Simulation summary

- SiH (P-3m1), -2% biaxial strain in the (0001) plane: r2SCAN meta-GGA me* 0.29 mₑ
- Mo2S3Se, two-dimensional structure, +1% in-plane biaxial strain: vdW-DF-cx me* 0.48 mₑ
- monoclinic MgCd3Zn3O7 (Cm): revPBE+D3 me* 0.13 mₑ
- rhombohedral Sc4InN5 (R-3m), +2% equibiaxial strain in (0001): DFT (PBEsol) me* 0.38 mₑ
- BaSrHfTiO6 (Pmmm), -1.5% uniaxial strain along [001]: DFT (PBEsol) (remark: doubtful: the result may have an error that comes from the set-up or the analysis) me* 0.65 mₑ
- trigonal Al3AsSb2 (P3m1): DFT-LDA me* 0.11 mₑ
- triclinic AgHZnP2O7 (P-1): mBJ me* 0.54 mₑ
- montroydite (mercury(II) oxide) (Pnma), +1.5% [001]/[100] shear strain: PBE+D3(BJ) (remark: doubtful) me* 1.25 mₑ
- rhombohedral Cs2HgS2O6 (R-3m): revPBE (remark: doubtful: it relaxed to a cell whose proportions differ from the given one's by over 8%) me* 0.44 mₑ
- MgZnSe2 (P3m1): DFT-LDA me* 0.12 mₑ
- alpha-silicon nitride, -0.75% equibiaxial strain in (0001): DFT (PBE) me* 0.71 mₑ; vs lab value: Si3N4 (amorphous): electron mass 0.5 m_e (film, approximate value)
- pyrite-type CdSe2, -1% equibiaxial strain in (001): DFT (PBE) me* 0.42 mₑ